Calculated properties

HSE06-D3(BJ)//r2SCAN+rVV10 with a ωB97M-V cluster correction run on 4H-SiC(000-1) with one H on each top C atom, etch step (*Si)3CH + Cl(g) → (*Si)3C• + HCl(g) (Cl• taking H), 0.98 nm² slab cell (remark: not checked against measurements; on the hexagonally stacked one of this polytype's two terraces; without the halogen atom's spin-orbit coupling) finished: energy change of reaction, separated reactants to products after desorption = -0.03 eV
RPBE//rev-vdW-DF2 run on surface reaction SiH₃CH₃_ad → SiH₂CH₃_ad + H_ad on Si-terminated NiSi₂(111) in the presence of 15.6 coadsorbed Ni per nm², slab cell with a surface area of 1.15 nm² (remark: not checked against measurements) finished: reaction energy E_rxn, non-interacting separate adsorbates = 0.09 eV
r2SCAN on r2SCAN+rVV10 geometries run on amorphous LaAlO₃ network, reaction Al-O + H2S → Al-SH + H-O of one molecule with one Al-O bond, at one 1.73 Å bond of the attacked AlO4 unit, selected for low transition-state energy, the leaving O bound to 2 Al and 1 La at 114° and 138° from the bond (remark: the same calculation in r2SCAN+rVV10 missed its lab check on reaction energies; a learned potential made the glass; other bonds change too; the search is unsure in glasses with a metal; the attacked bond doesn't fully break; includes a lasting rearrangement of the glass) finished: reaction energy ΔE referenced to the isolated molecule and the bare glass, negative if favorable = 0.67 eV
RPBE//r2SCAN+rVV10 run on Ru(10-10) with 1.1 Cl per nm² on its terrace, etch step *RuCl2 + *Cl → RuCl3(g) (the Ru is an adatom, and takes Cl from the terrace), 0.92 nm² cell (remark: not checked against measurements; its electronic state is in doubt; r2SCAN+rVV10's magnetism here may be an artefact) finished: reaction energy with the adsorbed products as the final state = 0.45 eV
optB88-vdW//rev-vdW-DF2 run on SiF₃CH₃(ads) → SiF₂CH₃(ads) + F(ads) on Ti₅Si₃(0001) with mixed Si/Ti termination (remark: not checked against measurements; the program warned about an electronic state) finished: reaction energy E_rxn, non-interacting separate adsorbates = -1.48 eV
r2SCAN+rVV10//rev-vdW-DF2 run on surface reaction CHCCHCHCHCCH_ads → CHCCHCHCHCC_ads + H_ads on single-crystal Rh(100) (remark: not checked against measurements) finished: reaction energy E_rxn, non-interacting separate adsorbates = 0.14 eV
PBE0-D3(BJ) on r2SCAN+rVV10 geometries run on amorphous InGaZnO4, reaction In-O + H2S → In-SH + H-O of one molecule with one In-O bond, lowest found in a search over such bonds (remark: the same calculation in r2SCAN+rVV10 missed its lab check on reaction energies; a learned potential made the glass; the search is unsure in glasses with a metal; the attacked bond doesn't fully break) finished: reaction energy ΔE referenced to the isolated molecule and the bare glass, negative if favorable = -0.60 eV
rev-vdW-DF2 run on reaction Al(Me-amd)* → Al* + Me-amd* on Al/Cu-terminated θ-CuAl2(101), Me-amd: N,N'-dimethylacetamidinate (remark: this method puts whole depositions too far uphill) finished: reaction energy E_rxn, non-interacting separate adsorbates = 0.17 eV
rev-vdW-DF2 run on Ta(CH₃O)₄N* → Ta(CH₃O)₃N* + CH₃O* on the N-terminated ε-TaN(10-11) surface (remark: this method puts whole depositions too far uphill) finished: reaction energy E_rxn, non-interacting separate adsorbates = -1.19 eV
RPBE//rev-vdW-DF2 run on the reaction CH2CHNCH2* → CH2CHNCH* + H* on Al-terminated NiAl(100) (remark: not checked against measurements) finished: reaction energy E_rxn, non-interacting separate adsorbates = 0.46 eV
r2SCAN+rVV10//rev-vdW-DF2 run on surface reaction Si₃H₈_ad → SiH₃SiH₂SiH₂_ad + H_ad on Si-terminated Mo₃Si(110) in the presence of 14.8 coadsorbed F per nm², slab cell with a surface area of 1.35 nm² (remark: not checked against measurements; the surface itself rearranges; the layer rearranges into a lower form than its reference; it may split as it lands; the layer has a lower arrangement that the search missed; may include a further rebuilding of the surface) finished: reaction energy E_rxn, non-interacting separate adsorbates = -0.58 eV
optB88-vdW//rev-vdW-DF2 run on step Si(CH₃)(CHCH₂)* → SiCH₃* + CH₂CH* on the (001) surface of η2-CuAl (b < c < a) with Al/Cu termination (remark: not checked against measurements) finished: reaction energy E_rxn, non-interacting separate adsorbates = 0.16 eV
optB88-vdW//rev-vdW-DF2 run on the reaction Hf(N(CH3)2)(NH2)(Cp)* → Hf(N(CH3)2)Cp(NH)* + H* on Hf/N-terminated HfN(100) (remark: this method puts whole depositions too far uphill) finished: reaction energy E_rxn, non-interacting separate adsorbates = -0.66 eV
rev-vdW-DF2 run on Cp abstraction from adsorbed AlH2Cp, giving adsorbed AlH₂ and adsorbed Cp, on Al/Ru-terminated RuAl(110) (remark: this method puts whole depositions too far uphill; an adsorbate's ring lies on the surface, and has nearly left its metal) finished: reaction energy E_rxn, non-interacting separate adsorbates = 0.14 eV
r2SCAN+rVV10 run on amorphous Zn2SiO4, reaction Si-O + NH3 → Si-NH2 + H-O of one molecule with one Si-O bond, at one 1.63 Å bond picked for a low transition state, with the attacked Si bonded to 4 O, and the leaving O to 1 Si and 2 Zn at angles of 112° and 141° to the bond (remark: this method missed its lab check on reaction energies; a learned potential made the glass; other bonds change too; the search is unsure in glasses with a metal; the attacked bond doesn't fully break; includes a lasting rearrangement of the glass) finished: reaction energy ΔE referenced to the isolated molecule and the bare glass, negative if favorable = 0.21 eV
optB88-vdW//rev-vdW-DF2 run on the reaction Al(C2H5)F2* → Al(C2H5)F* + F* on Al-terminated Ni2Al3(10-11) (remark: this method puts whole depositions too far uphill) finished: reaction energy E_rxn, non-interacting separate adsorbates = 0.43 eV
rev-vdW-DF2//r2SCAN+rVV10 run on mono-H-terminated Ge(110), one H per top-layer Ge, etch step (*Ge)(*GeH)GeBr2 + Br(g) → (*Ge)GeBr3 + *GeH• (Br• breaking the Ge-Ge chain bond; once the site has reacted with 1 HBr), 1.36 nm² slab cell (remark: not checked against measurements; other bonds change too; without the halogen atom's spin-orbit coupling) finished: product energy with respect to the separated reactants = -2.01 eV
r2SCAN+rVV10 run on Si₀.₅Ge₀.₅(100)(2×1) with one Cl per dimer atom, etch step Cl(g) → Cl (on its neighbour Si), with none of the surface's bonds parted (the first reaction of Cl• near the Ge-Si back bond of (*Si)2(*SiCl)GeCl), near the site: one Si atom starts bonded to Si at 2.35, Ge at 2.38, Ge at 2.40, Ge at 2.40 Å, 1.22 nm² cell (remark: not checked against measurements; its electronic state is in doubt; one random arrangement of the alloy; without the halogen atom's spin-orbit coupling) finished: product energy with respect to the separated reactants = -1.81 eV
rev-vdW-DF2//r2SCAN+rVV10 run on (110) surface of silicon with every outermost atom terminated by a single hydrogen atom, etch step (*Si)(*SiH)2Si• + ClF3(g) → (*Si)(*SiH)2SiF + ClF2(g) (the dangling bond taking F from ClF3), A_cell = 1.25 nm² (remark: not checked against measurements; a structure isn't fully relaxed; other bonds change too) finished: ΣE(isolated products) − ΣE(isolated reactants) = -3.60 eV, energy required to desorb the volatile reaction product = 2.28 eV
RPBE//r2SCAN+rVV10 run on α-cristobalite SiO2(101) with 4.9 single silanols per nm², reaction O-Co(C5H5)* + MeOH → O-Co(OMe)* + CpH (co-reactant's ligand exchange; following O-H* + CoCp2 → O-Co(C5H5)* + CpH; the grafted Co is bonded to one O and one OH of the surface), 1.63 nm² cell (remark: not checked against measurements; the reference surface isn't in its lowest form; the reference surface relaxed to a lower form) finished: energy change on going from the separated reactants to the separated products = 0.35 eV, energy of the adsorbed products relative to the separated reactants, before desorption = 0.09 eV, energy needed to release the adsorbed product into the gas phase = 0.26 eV
RPBE//rev-vdW-DF2 run on reaction AlH(N(CH3)2)2* → AlH(N(CH3)2)* + N(CH3)2* on Al-terminated D023-ZrAl3(110) (remark: this method puts whole depositions too far uphill) finished: reaction energy E_rxn, non-interacting separate adsorbates = -0.10 eV
rev-vdW-DF2 run on the reaction SiH2Cl2* → SiHCl2* + H* on Ru/Si-terminated CsCl-type RuSi(110) precovered with 16.5 Ru per nm², 0.97 nm² cell (remark: not checked against measurements; the program warned about an electronic state; an adsorbed state may be short-lived; it may split as it lands; the surface itself rearranges) finished: reaction energy E_rxn, non-interacting separate adsorbates = -2.11 eV
r2SCAN+rVV10//rev-vdW-DF2 run on reaction Ir(EtCp)(cod)* + H* → Ir(cod)* + EtCpH* on Ir(211), EtCpH: 1-ethylcyclopentadiene, cod: 1,5-cyclooctadiene (remark: this method puts whole depositions too far uphill; an adsorbate's ring lies on the surface, and has nearly left its metal) finished: reaction energy E_rxn, non-interacting separate adsorbates = -1.30 eV
r2SCAN+rVV10 run on monolayer MoS2, with one top S in 16 missing, reaction AlMe3 → AlMe2* + Me* (dissociative adsorption), 1.40 nm² cell (remark: not checked against measurements; the path was followed in a higher electronic state) finished: E_rxn (product vs. separated reactants) = 0.50 eV